Calculated properties

Within r²SCAN, an O atom (bonded to 3 In and 1 Ga; 2.77 Å from the defect) at an O vacancy holding one H (charge -1; as H on metal; the missing O was bonded to 2 In and 1 Ga; nearest metals Zn at 1.5 Å, In at 1.9 Å, Zn at 2.1 Å, Zn at 2.6 Å and Ga at 3.0 Å) in a-InGaZnO4 cooled at a rate of 270 × 10¹² K/s (remark: not checked against measurements; a learned potential made the glass; metals trap two of the electrons, and in HSE06 such forms are almost never as stable as charge +1; includes a lasting rearrangement of the glass; without the cell's charged background, about 0.2 eV higher per unit of positive charge; with the core hole its sign may differ) is found to have an O 1s XPS binding energy shift (initial-state approximation) referenced to the mean of all O sites in the defect-free film of 0.41 eV and an O 1s BE shift (initial state only, same atom, defective minus pristine) of 0.01 eV.